Simulation summary

With DFT-r2SCAN, we obtain for Zr₃Ta₅N₆ [C2/m] an average of the 4 shortest interatomic distances from the Zr site of 2.238 Å.
With r2SCAN+D3(BJ), we obtain for Zr2SSe3 [Cm] an average of the 4 shortest interatomic distances from the Zr site of 2.686 Å.